Calculated properties

AuGe2SiP4 in Fmm2, No. 42
functional: r2SCAN meta-GGA
5d orbital population per Au atom (occupied states): 9.5
centre of gravity of the occupied Au 5d states with respect to the Fermi energy: -5.36 eV
4s orbital population per Ge atom (occupied states): 1.4
centre of gravity of the occupied Ge 4s states with respect to the Fermi energy: -10.15 eV
4p orbital population per Ge atom (occupied states): 2.4
3p orbital population per Si atom (occupied states): 2.4

La4AsSe3 in Cmmm
functional: r2SCAN+rVV10
interband imaginary permittivity ε″ at 0.5 eV: 7.2
interband imaginary permittivity ε″ at 0.75 eV: 1.8
interband imaginary permittivity ε″ at 1 eV: 1.2
interband imaginary permittivity ε″ at 1.25 eV: 0.93
interband imaginary permittivity ε″ at 1.5 eV: 1.1
interband imaginary permittivity ε″ at 2 eV: 1.7

Ti5Nb5Sb6 in Amm2, No. 38
functional: r2SCAN meta-GGA
shortest Ti–Ti distance: 2.62 angstrom
distance between the nearest titanium and antimony atoms: 2.67 angstrom
distance between the nearest niobium and antimony atoms: 2.73 angstrom
shortest Nb–Nb distance: 2.78 angstrom

RbAg2FeV2O8 in P-3, No. 147
functional: r2SCAN+U
shear modulus G: 35.1 GPa
modulus of elasticity: 93.9 GPa
Poisson ratio: 0.34
calculated density: 5.07 g cm⁻³
K: 92.8 GPa
universal anisotropy: 0.38

Hf4FeCo in I422
functional: r2SCAN meta-GGA
Fe spin moment magnitude (with SOC): 1.07 μ_B
Co spin moment magnitude (with SOC): 0.67 μ_B

orthorhombic calcium silicon nitride
functional: r2SCAN meta-GGA
ΔE(VB1–VB2): 0.00 eV

Rb3La3ZrSe8 in R-3m, No. 166
functional: r2SCAN+rVV10 shifted to the HSE06 gap
n⊥c (λ = 589 nm): 2.60
RI at 589 nm (along c): 2.33

ZrTiCSb in P-6m2
functional: r2SCAN meta-GGA
N_4d(EF) of Zr in states/(eV·Zr atom): 0.58
N_3d(EF) of Ti in states/(eV·Ti atom): 0.97
N_2p(EF) of C in states/(eV·C atom): 0.089
N_5s(EF) of Sb in states/(eV·Sb atom): 0.024
N_5p(EF) of Sb in states/(eV·Sb atom): 0.54

K2LiOCl in P4/mmm, No. 123
functional: r2SCAN meta-GGA
hole effective mass mh* in the (001) plane: 1.8 mₑ
m*h,∥c: 3.7 mₑ

MgIrSn in P4/nmm, No. 129
functional: r2SCAN meta-GGA
average Mg Bader charge: 1.59 e
average Ir Bader charge: -1.47 e
average Sn Bader charge: -0.12 e

Np2BrF6 in C2/m, No. 12
functional: r2SCAN meta-GGA
volume magnetization μ0M: 0.56 T

Ce2InGe2 in P4/mbm
functional: r2SCAN meta-GGA
unscreened Drude plasma energy: 2.05 eV
unscreened plasma energy (minimum over polarisation directions): 1.48 eV
energy of the lowest plasmon mode: 14.01 eV
solar absorptance at zero transmittance: 46 %
visible light transmittance of a 10 nm film: 21 %
width of the hyperbolic frequency range: 0.00 eV